First-principles data

Bi₅Ir₂O₁₂ (C2/m)
functional: r2SCAN meta-GGA
hyperbolic bandwidth: 0.34 eV
CIELAB chroma: 7
CIELAB L*: 51
CIELAB red–green component: 4
b*: -5
α_sol (flat surface): 75 %